{"compound": "rhombohedral In2Al5P5Sb2", "space_group": "No. 160", "system": "ε = +3% along [11-20], all other strain components zero", "method": "hybrid DFT (HSE06)", "mean NN distance [Å]": 2.472, "shortest P–neighbor distance in the first coordination shell [Å]": 2.367, "distance from phosphorus to the furthest atom in its first coordination sphere [Å]": 2.577}
{"compound": "rhombohedral Ca4N2HBr", "space_group": "No. 166", "system": "at the lattice parameters of Sr4N2HBr", "method": "DFT (r2SCAN)", "mean NN distance [Å]": 2.700, "first-shell ⟨d⟩ at the Ca site [Å]": 2.696}
{"compound": "hexagonal Al2CoSn", "space_group": "No. 194", "system": "at the lattice parameters of Mg2CoSn", "method": "DFT (PBEsol)", "mean NN distance [Å]": 2.625, "average nearest-neighbor distance at the 11-coordinate Al site [Å]": 2.916}
{"compound": "Nb2AuC", "space_group": "P63/mmc", "system": "+3% biaxial strain in the (11-20) plane, other dimensions held", "method": "DFT (r2SCAN)", "mean NN distance [Å]": 2.396, "shortest Nb–neighbor distance in the first coordination shell [Å]": 2.194, "distance from niobium to the furthest atom in its first coordination sphere [Å]": 2.223}
{"compound": "monoclinic Sn7S5Se2", "space_group": "No. 12", "system": "at the lattice parameters of Pb7S5Se2", "method": "DFT (r2SCAN)", "mean NN distance [Å]": 2.838, "average nearest-neighbor distance at the 6-coordinate Sn site [Å]": 3.021}
{"compound": "stannite Cu2HgGeS4", "space_group": "I-42m", "system": "+2% biaxial strain in the (100) plane, other dimensions held", "method": "hybrid DFT (HSE06)", "mean NN distance [Å]": 2.327, "shortest Hg–neighbor distance in the first coordination shell [Å]": 2.590, "distance from mercury to the furthest atom in its first coordination sphere [Å]": 2.590}
{"compound": "LuVNO", "space_group": "P4/mmm", "system": "+4.5% biaxial strain in the (001) plane, other dimensions held", "method": "hybrid DFT (HSE06)", "mean NN distance [Å]": 2.240, "shortest O–neighbor distance in the first coordination shell [Å]": 2.240, "distance from oxygen to the furthest atom in its first coordination sphere [Å]": 2.404}
{"compound": "tetragonal HfNi2Si2", "space_group": "No. 139", "system": "ε = +1.5% along [100], all other strain components zero", "method": "DFT (r2SCAN)", "mean NN distance [Å]": 2.379, "shortest Hf–neighbor distance in the first coordination shell [Å]": 2.892, "distance from hafnium to the furthest atom in its first coordination sphere [Å]": 3.069}
{"compound": "orthorhombic BaCaTi2O6", "space_group": "No. 25", "system": "+2.4% biaxial strain in (100), no Poisson relaxation", "method": "hybrid DFT (HSE06)", "mean NN distance [Å]": 1.999, "shortest Ca–neighbor distance in the first coordination shell [Å]": 2.354, "distance from calcium to the furthest atom in its first coordination sphere [Å]": 3.037}
{"compound": "cubic CsAsCl6", "space_group": "No. 216", "system": "at the lattice parameters of CsVCl6", "method": "hybrid DFT (HSE06)", "mean NN distance [Å]": 2.435, "average nearest-neighbor distance at the 6-coordinate As site [Å]": 2.253}
{"compound": "monoclinic Nb2Se3", "space_group": "No. 11", "system": "sheared by +3% between the [001] and [010] axes", "method": "DFT (r2SCAN)", "mean NN distance [Å]": 2.573, "shortest Se–neighbor distance in the first coordination shell [Å]": 2.516, "distance from selenium to the furthest atom in its first coordination sphere [Å]": 3.032}
{"compound": "hexagonal Hf3Zr3PtSb2", "space_group": "No. 189", "system": "+1% biaxial strain in (11-20), no Poisson relaxation", "method": "DFT (r2SCAN)", "mean NN distance [Å]": 2.865, "shortest Hf–neighbor distance in the first coordination shell [Å]": 2.684, "distance from hafnium to the furthest atom in its first coordination sphere [Å]": 2.687}
{"compound": "orthorhombic Ta2Mo5Co", "space_group": "No. 47", "system": "at the lattice parameters of W2Mo5Co", "method": "DFT (r2SCAN)", "mean NN distance [Å]": 2.663, "average nearest-neighbor distance at the 14-coordinate Ta site [Å]": 2.883}
{"compound": "4H-GaSe", "system": "sheared by +1.5% between the [1-100] and [11-20] axes", "method": "r²SCAN+D3(BJ)", "mean NN distance [Å]": 2.441, "shortest Se–neighbor distance in the first coordination shell [Å]": 2.451, "distance from selenium to the furthest atom in its first coordination sphere [Å]": 2.462}
{"compound": "CsKAl2Pb2", "space_group": "P4mm", "system": "on the lattice of CsKIn2Pb2", "method": "DFT (r2SCAN)", "mean NN distance [Å]": 3.234, "average nearest-neighbor distance at the 4-coordinate Al site [Å]": 2.978}
{"compound": "hexagonal SrZnSi", "space_group": "No. 187", "system": "at the lattice parameters of LaZnSi", "method": "DFT (PBEsol)", "mean NN distance [Å]": 2.688, "average nearest-neighbor distance at the 12-coordinate Sr site [Å]": 3.238}